Calculated properties

1. diamond (carbon), (Sn(C)–V(C)) defect complex, charge +1, spin 1/2, about C2h symmetry, nucleus: C with 3 C at 1.51 to 1.52 Å and 1 Sn at 2.10 Å, 2.85 Å from the atom with the most spin, mean of 4 alike: hybrid DFT (HSE06) isotropic ¹³C hyperfine coupling a 21.2 MHz, axial ¹³C hyperfine coupling b (A∥ = a + 2b) 8.63 MHz, net spin on the atom (in its Voronoi cell) 0.069 electrons, net s spin on the atom (in its PAW sphere) 0.004 electrons, net p spin on the atom (in its PAW sphere) 0.045 electrons
2. 4H-silicon carbide [P6₃mc, no. 186], Tc(Si), 4H polytype, charge +1, spin 1, on the quasi-cubic site of Si, about C3v symmetry, nucleus: C with 4 Si at 1.88 to 1.89 Å, 4.81 Å from the atom with the most spin, mean of 3 alike: r2SCAN on HSE06 geometries (remark: in a test radical the isotropic part was over 25% off the all-electron value) isotropic ¹³C hyperfine coupling a 1.45 MHz, axial ¹³C hyperfine coupling b (A∥ = a + 2b) 0.41 MHz